The W–H complex (W_Hf–H_i) in HfZrO4 (HZO) (Pc, #7) (net magnetization 0 μB (q = +3), 1 μB (q = +2)) was studied in HISS + one-dimensional multiphonon theory with HSE06 coupling (remark: the pair isn't bound at some charges; from an extrapolated curve; other routes probably dominate; such values missed their lab check badly, and real capture can be far faster), where its electron-capture cross section of the +3 charge state at 300 K, direct multiphonon process equals 1.4e-24 cm².
Within DFT (r2SCAN), the recoil ejection of Mo from the surface of monolayer of MoS2, then modified (S replaced by 2 O: 5.7 per nm²) (kick along the outward normal to the Mo atom, which has 3 Mo-S and 3 Mo-O bonds to the surface and lies 3.67 Å below the highest atom, 1.40 nm² cell at 0 K) (remark: not checked against measurements) is found to have an energy to remove a neutral Mo atom to infinity without relaxation of 13.15 eV.
Within rev-vdW-DF2, the dissociation of adsorbed HCOOH into HCOO* and H* on Ru(0001) bearing 1.3 hexafluoroacetylacetonate per nm² (1.59 nm² cell, hfac: hexafluoroacetylacetonate) (remark: this method missed its lab check on clean surfaces' barriers) is found to have a reverse barrier height, E_b,rev, from products at infinite separation on the surface of 1.43 eV.
The reaction CH3* + H* → CH4(g) (recombinative desorption) at the two atoms of one dimer (Ge-CH3 and Sn-H) on otherwise H-covered Ge(001)-2×1 (2.56 nm² cell) was studied in RPBE//r²SCAN+rVV10 (remark: r2SCAN+rVV10 missed its lab check on barriers; the surface rearranged as it relaxed), where its activation energy barrier (E_a) equals 1.82 eV and its reverse activation barrier measured from the adsorbed final state equals 1.70 eV.
The etch step (*Si)2(*SiI)SiI + MeOH(g) → (*Si)2(*SiI)Si(OCH3) + HI(g) (MeOH replacing I) on Si(100)-2×1 with the dangling bond of every dimer atom saturated by one I (simulation box with 1.18 nm² in-plane area) was studied in transition-state theory on HSE06-D3(BJ)//r²SCAN+rVV10 with a ωB97M-V cluster correction (remark: r2SCAN+rVV10 missed its lab check on barriers; includes the strain of a crowded layer), where its log10 of the rate of passage through the TS in s⁻¹ per free site from the gas-phase reactant at 1 Torr and 25 °C equals -23.0, its log10 of the rate of passage through the TS in s⁻¹ per free site from the gas-phase reactant at 1 Torr and 250 °C equals -13.0, its log10 of the rate of passage through the TS in s⁻¹ per free site from the gas-phase reactant at 1 Torr and 600 °C equals -7.5, its base-10 logarithm of the first-order rate constant in s⁻¹ for reaction of the adsorbed reactant at 25 °C equals -16.9 and its base-10 logarithm of the first-order rate constant in s⁻¹ for reaction of the adsorbed reactant at 250 °C equals -5.6.
the H2C2O4-mediated scission of the Zr–O bond of the ZrO2 cluster model Zr(OH)3-OZr(OH)3 in water (with 3 extra explicit water molecules and 1 M etchant, route where the new group first attaches to the metal) was studied in ωB97M-V/SMD//B3LYP-D4 (remark: this method missed its lab check; includes the metal's uptake of water; the metal may hold too few waters; forms with a further bridge, which can be much lower, were left out), where its ΔE_el(separated reactants → product complex) equals -218.5 kJ/mol.
Within HSE06 on r²SCAN geometries, an O atom (neighbours Zn at 1.90 Å (which has 4 O), In at 2.00 Å (3 O), In at 2.07 Å (5 O); 3.54 Å from the defect) at an O vacancy holding one H (charge 0; as H on metal; the missing O was bonded to 1 In and 3 Zn; nearest metals Zn at 1.9 Å, Zn at 2.1 Å, Zn at 2.3 Å, In at 2.5 Å and Ga at 3.7 Å) in amorphous InGaZnO4 quenched at 270 K/ps (remark: a learned potential made the glass; the structure isn't a minimum in HSE06; this form is never the stable one in HSE06) is found to have a s-orbital spin population in the atom's PAW sphere of 0.006 electrons and a p component of the local spin magnetization in the PAW sphere of 0.055 electrons.
Within LAK on r²SCAN geometries, a Ga atom (bonded to 5 O; 3.97 Å from the defect) at an O vacancy (charge +2; the missing O was bonded to 4 In; nearest metals In at 2.0 Å, In at 2.3 Å, In at 2.3 Å, In at 2.4 Å and Ga at 3.8 Å) in amorphous In-Ga-Zn oxide (In:Ga:Zn = 2:3:1) (remark: such values missed their lab check; a learned potential made the glass; includes a lasting rearrangement of the glass; the sign means little, as η is near 1) is found to have a gallium-71 quadrupolar coupling C_Q of -14.3 MHz.
MoCl5(ads) → MoCl4(ads) + Cl(ads) on Si-terminated Mo3Si(110), CH3-precovered at 5.9 nm⁻² (slab area 1.35 × 10⁻¹⁴ cm² per cell) was studied in harmonic transition-state theory on RPBE//rev-vdW-DF2 (remark: the layer rearranges into a higher form than its reference, and a lower one may exist; may be too fast, as any rise to the separated fragments isn't counted), where its base-10 logarithm of the reaction probability per incident gas molecule at 300 °C, if not blocked by the layer equals -19.1.
Within harmonic transition-state theory on rev-vdW-DF2, *SiH2F2 → *SiH2F + *F on the Co/Si-terminated CoSi2(110) facet (remark: this method missed its lab check on barriers; a lower path, on which other bonds change too, may exist; it probably has a faster way to split; a reactant or product has no intact minimum) is found to have a 300 °C reverse rate constant per site at unit coverages, log10(k/s⁻¹) of 0.2.
Within optB88-vdW//rev-vdW-DF2, MoO2(C5H7O2)2 on the Mo(321) surface precovered with 7.8 O per nm² (1.67 nm² cell, acac: acetylacetonate) (remark: the same calculation in rev-vdW-DF2 missed its lab check on clean surfaces; an adsorbed state may be short-lived; it binds differently on the clean surface) is found to have a change in adsorption energy relative to the clean surface (positive = weaker binding) of 3.12 eV.
Within HISS, Sn on La's site in hexagonal La2O3 (P-3m1) (net spin 0 μB at charge +1 and 1 μB at charge 0, in a metastable form at charge 0) (remark: one charge is never the lowest (negative U); from an extrapolated curve; such values missed their lab check) is found to have a reorganisation energy λ for q = 0, starting at the q = +1 equilibrium geometry of 2.34 eV.
The Mg–Ta complex (Mg_Zr–Ta_Zr) in m-zirconium dioxide (charge 0, spin 1/2, about C1 symmetry, nucleus: O with 3 Zr at 2.03 to 2.18 Å, 2.92 Å from the atom with the most spin) was studied in r²SCAN on HSE06 geometries (remark: this charge is never the stable one), where its oxygen-17 quadrupole coupling constant (QCC) equals -0.94 MHz and its net unpaired spin inside the atomic Voronoi polyhedron equals 0.032 electrons.
The ligand transfer F* + SOCl2 → Cl* + SOFCl, which hands Cl to a top Zr atom (originally bonded to 6 F) on β-ZrF4(-111) (1.80 nm² cell) was studied in rev-vdW-DF2//r²SCAN+rVV10 (remark: not checked against measurements), where its adsorption energy of the reactant in the initial state, negative when bound equals -0.50 eV, its ΔE_rxn (separated reactants → separated products) equals 0.53 eV, its E(adsorbed products) − E(separated reactants) equals 0.84 eV and its ΔE (separated reactants → separated products, most stable surface structure found) equals 0.31 eV.
layered hexagonal (held flat) GaN with Be on 25% of the cation sites and Si on 25% of the cation sites (stress-free, one quasi-random Ga24Be12Si12N48 cell) was studied in DFT (LDA) (remark: not checked against measurements), where its lattice constant a equals 3.101 Å and its c lattice parameter equals 4.633 Å.
substitutional N_O near the interface of SiO2 on a Si3N4 substrate (at a depth of 0.3 Å in amorphous Si3N4 from interface 2, 2-fold coordinated by Si) was studied in HISS (remark: one site in one model; the same calculation in HSE06 missed its lab check), where its (0/-1) charge transition level above the a-Si3N4 VBM equals 2.00 eV.
Within hybrid DFT (HSE06), N on O's site next to a vacancy of O in HfSiO4 (I41/amd) (in its lowest form at each charge) (remark: not checked against measurements) is found to have a ΔE^f (q = -1, E_F = E_v, hydrostatic, ΔV/V_0 = -1.5%) of -19 meV, a ΔE^f (q = -1, E_F = E_v, hydrostatic, ΔV/V_0 = +1.5%) of 4 meV, a ΔE_form (-2% biaxial strain, (001) plane, q = -1, E_F at VBM) of -34 meV, a ΔE_form (+2% biaxial strain, (001) plane, q = -1, E_F at VBM) of -61 meV, an E_form(ε = -1%) − E_form(ε = 0), uniaxial σ ∥ [100], q = -1, E_F = E_V, lowest-energy orientation of -12 meV and an E_form(ε = +1%) − E_form(ε = 0), uniaxial σ ∥ [100], q = -1, E_F = E_V, lowest-energy orientation of -14 meV.
the third transition state in the aqueous oxidation of the Ge-Si bond of Ge(OSiH3)2(SiH3)-SiH3 (a cluster model of SiGe under its native oxide) by H2O2 (3 further explicit waters, etchant at 1 mol/L, multistep oxidation; at this point: Ge-O forms, O-O breaks and 2 H transfers) was studied in B3LYP-D4/C-PCM, where its Ge-Si bond distance (bond to the leaving group) equals 3.141 Å, its magnitude of the unstable-mode frequency equals 34 cm^-1, its length of the forming Ge–O bond equals 2.920 Å and its entering group–reaction centre–leaving group angle equals 33 °.
Within r²SCAN+rVV10, the reaction Si-O + HBr → Si-Br + H-O of one molecule with one Si-O bond in amorphous SiO2 network averaging 1/6 OH group per Si atom (model stoichiometry Si36O75H6) (in the reactant complex for cleavage of one typical Si–O bond (length 1.59 Å, Si–O–Si angle 172°, Si center bound to 4 O, departing O to 2 Si)) (remark: the glass is a bond-switching model) is found to have a net Bader charge of the silicon atom under attack of 3.26 e, a Bader charge q(O) of the leaving atom of -1.65 e, a q_Bader(Br of the molecule) of -0.17 e and a partial charge (Bader) on the transferred H of 0.19 e.
an extra antimony atom in amorphous hydrogenated silicon carbide (a-SiC:H) with H content of 42% (E_F at midgap) was studied in r²SCAN+rVV10 on r²SCAN geometries (remark: not checked against measurements; the glass is a bond-switching model), where its ground-state charge state equals 0.00 e.
Within r²SCAN+rVV10, the removal of one surface atom as CoCl3(g) on Cl-covered Co(0001) at a coverage of 6.3 Cl atoms/nm², starting from the clean surface (periodic surface cell, 0.63 nm² in area) (remark: not checked against measurements; an upper bound) is found to have an energy cost of removal at the easiest site found, with any ligands abstracted from the surface of 6.93 eV.
Within DFT (r2SCAN), interstitial H in amorphous SnO2 (mean over sites) (remark: a learned potential made the glass; not checked against measurements; the RPA puts such levels lower in energy) is found to have a (+1/-1) transition level below the conduction band minimum (only hydride configurations counted for charge -1) of -1.62 eV.
The vacancy–F complex (V_Si–F_i) in 4H-silicon carbide (at a cubic (k) Si lattice site, total spin moment 1 μB in the -2 charge state and 0 μB in the -3 charge state) was studied in hybrid DFT (HSE06) (remark: such values missed their lab check), where its reorganisation energy λ for q = -2, starting at the q = -3 equilibrium geometry equals 0.40 eV, its Huang–Rhys factor in charge state -2, starting from the geometry of charge state -3 equals 7.6, its accepting-mode phonon energy ħΩ for charge state -2, along the -2/-3 configuration coordinate equals 46 meV, its reorganisation energy λ for q = -3, starting at the q = -2 equilibrium geometry equals 0.44 eV, its Huang–Rhys factor in charge state -3, starting from the geometry of charge state -2 equals 8.2 and its accepting-mode phonon energy ħΩ for charge state -3, along the -2/-3 configuration coordinate equals 47 meV.
Within LAK on r²SCAN geometries, a Ga atom (bonded to 5 O; 3.36 Å from the defect) at an O vacancy (charge +2; the missing O was bonded to 3 Ga; nearest metals Ga at 1.7 Å, Ga at 2.4 Å, Ga at 2.7 Å, Ga at 2.9 Å and Ga at 3.2 Å) in amorphous Ga-Zn oxide (Ga:Zn = 5:1) (remark: such values missed their lab check; a learned potential made the glass) is found to have a gallium-71 quadrupolar coupling C_Q of 21.6 MHz.